Calculated properties

compound, symmetry, system, theory, result
Sr3Co2O6, Cmce, "double counting: following, kelvin: 600", PBEsol+DMFT at 600 K, proportion of states on the magnetic ions at that gap's poorer edge 55 %
SnP2S7, C2/c, -, r2SCAN+rVV10, heat of formation -0.32 eV atom⁻¹